compound  case  functional  remark  transition level above valence band of amorphous InGaZnO4 (0/-1) [eV]
Si vacancy containing 3 extra H near the interface of an amorphous SiO₂ film on amorphous InGaZnO₄  1.8 angstroms inside the SiO₂ (amorphous) from interface 1  r2SCAN  one site in one model; a metastable level in HSE06; includes a wider rearrangement of the stack; an unsure charge correction; the same calculation in HSE06 missed its lab check  0.49